First-principles data

PBEsol run on MgRh2Zn2 (100) in P4/mbm, No. 127, film thickness 10.3 Å finished: surface formation energy = 1.8 J/m^2
PET-MAD-S 1.6+D3(BJ) (machine-learned potential) run on FrZnI3 (010) in Cmc21, No. 36, film thickness 7.4 Å finished: surface formation energy = 0.2 J/m^2
r2SCAN+D4 run on AgAlS2 (silver aluminum disulfide) in Pna21, No. 33, (100) surface plane, film thickness 13.2 Å finished: surface formation energy = 0.7 J/m^2
HSE12 run on Ta2Pd (100) in Fmmm, No. 69, film thickness 12.7 Å (remark: doubtful: it includes the strain energy of another functional's geometry) finished: surface formation energy = 2.7 J/m^2
r2SCAN run on TiTaO4 (001) in P2/c, No. 13, film thickness 10.0 Å finished: surface formation energy = 1.5 J/m^2
r2SCAN run on Mg3Zr4 (101) in I4/mmm, No. 139, film thickness 9.1 Å finished: surface formation energy = 1.6 J/m^2
LDA run on Ir4PtAl5 (110) in P4/mmm, No. 123, film thickness 6.2 Å (remark: doubtful: it includes the strain energy of another functional's geometry) finished: surface formation energy = 2.6 J/m^2
r2SCAN+rVV10 run on YNiCuSi2 (100) in I-4m2, No. 119, film thickness 7.9 Å finished: surface formation energy = 2.1 J/m^2